When HfMo$_2$N$_6$Nb$_3$ [No. 156] is calculated with PET-OMAD-S (machine-learned potential), the shear modulus (VRH average) is 149.7 GPa, the Hill-averaged Young's modulus is 384.8 GPa, the elastic modulus C$_{11}$ is 483.1 GPa, the elastic modulus C$_{12}$ is 203.3 GPa, the elastic modulus C$_{13}$ is 205.3 GPa and the elastic modulus C$_{33}$ is 501.5 GPa.
When Al$_2$CdLaZn [No. 119] is calculated with DFT (r2SCAN), the density of states N(E) averaged over approximately E$_F$ ± 0.2 eV is 0.284 states/eV per atom, the Drude ħω_p (rms average over x, y and z) is 4.610 eV, the intraband plasma energy for polarisation parallel to the basal plane is 4.690 eV, the Drude ħω_p (c-axis component) is 4.447 eV, the direction-averaged ρλ is 19.28 10⁻¹⁶ Ω m² and the basal-plane ρλ is 19.67 10⁻¹⁶ Ω m².
We ran DFT (r2SCAN) on CsNa2Bi [Pmmn] and found that its unit cell dimension a is 5.502 angstrom, its lattice parameter b is 7.721 angstrom, its cell parameter along the c axis is 7.758 angstrom, its crystal density is 3.908 g/cm3 and its mean nearest-neighbour (NN) spacing is 3.443 angstrom.
We ran PET-OMAD-S (machine-learned potential) on CuPd$_3$ [No. 25] and found that its bulk modulus B$_0$ is 184 GPa.